Task: estimate the PBE result for cubic lead zirconium oxide (space group No. 221) (Pmmm prior to relaxation).
Answer: theoretical Eg^dir 2.404 eV